Simulation summary

Compound  Symmetry  Method  Surface formation energy [J/m²]
orthorhombic Sr₄Cu₂O₇(010) slab  No. 65  r2SCAN+rVV10  0.76